Compound, Symmetry, Functional, Remark, ΔHf [eV/atom]
ordered Mg2Si0.5Ge0.5O4, "F-43m, cubic", SevenNet-0+D3(BJ) (machine-learned potential), -, -2.68
MgPb6S7 (magnesium lead sulfide), "C2/m, monoclinic", optB86b-vdW, doubtful: it includes the strain energy of another functional's geometry, -0.80
CaInO2Cl, "C2/m, monoclinic", GGA-PBEsol, -, -2.16
MoIr3Al2, P4/mmm, DFT-LDA, doubtful: it includes the strain energy of another functional's geometry, -0.69
RbAu2AsS4, "I222, orthorhombic", HSE06 hybrid DFT, -, -0.42
Pb4SnSSe4, "C2/m, monoclinic", r2SCAN+SOC, doubtful: it includes the strain energy of another functional's geometry, -0.53
Cu2ZnGa2Se5 (copper zinc gallium selenide), "Cm, monoclinic", GGA-PBEsol, -, -0.49
In2AlNP2, "Imm2, orthorhombic", LAK, doubtful: it includes the strain energy of another functional's geometry, -0.39
Co3CuAl4, P2/m, MACE-MPA-0 (machine-learned potential), -, -0.41
Al3GaC3 (aluminum gallium carbide), "Pm, monoclinic", GGA-PBEsol, doubtful: it relaxed to a cell whose proportions differ from the given one's by over 8%, 0.04
MoGaO4 (molybdenum gallium oxide), "I41md, tetragonal", GGA-PBEsol, -, -1.89
BaSn2Ge2 (barium tin germanide), "I4/mmm, tetragonal", PET-OMat-S (machine-learned potential), -, -0.30
LaCuCoP2 (lanthanum copper cobalt phosphide), "I-4m2, tetragonal", GGA-PBEsol, -, -0.89
ZrCuGa intermetallic, "P-6m2, hexagonal", GGA-PBEsol, -, -0.50
Ni3AuInBi intermetallic, "P3m1, trigonal", r2SCAN meta-GGA, -, 0.09
ScSiSe3, R-3, DFT-LDA, doubtful: it includes the strain energy of another functional's geometry, -1.07
AgAlSeS, "I212121, orthorhombic", r2SCAN meta-GGA, -, -0.83
Bi5SbS3Te6, "Cm, monoclinic", rVV10, -, -0.26
ordered SrSn0.75Si0.125Ge0.125, "Fmm2, orthorhombic", BEEF-vdW, doubtful: it includes the strain energy of another functional's geometry, -0.61
Au5Ag4, I4/mmm, GGA-PBEsol, -, -0.05
MgZn5S3Se3, Cm, MACE-MPA-0 (machine-learned potential), -, -0.85
FeSeS, "P213, cubic", GGA-PBEsol, -, -0.57
Mg3LuSc2N3O3, "C2/m, monoclinic", DFT-LDA, -, -2.59
Ti2Nb3Ru5 intermetallic, "C2/m, monoclinic", GGA-PBEsol, -, -0.42
BeHg4Se5 (beryllium mercury selenide), "I-4, tetragonal", r2SCAN meta-GGA, -, -0.37
K3InBr4 (potassium indium bromide), "I4/mmm, tetragonal", GGA-PBEsol, -, -1.56
thortveitite-type In2Ge2O7, "C2/m, monoclinic", GGA-PBEsol, -, -1.72
GdAgSi (gadolinium silver silicide), "P-62m, hexagonal", SevenNet-0 (machine-learned potential), -, -0.60
In3PSb2, "P-3m1, trigonal", GGA-PBEsol, -, 0.00
RuTlF6 (ruthenium thallium fluoride), "R-3m, rhombohedral", HSE06 hybrid DFT, doubtful: it includes the strain energy of another functional's geometry, -1.96
W7Cr6 intermetallic, "R-3m, rhombohedral", GGA-PBEsol, -, 0.10
Zn2NBr, Pna21, DFT-LDA, doubtful: it includes the strain energy of another functional's geometry, -0.60